First-principles data

According to PET-OMAD-S (machine-learned potential), LiAuF6(10-10) [R-3, no. 148] (4.3-Å-thick slab) has a γ_surf of 0.5 J/m2.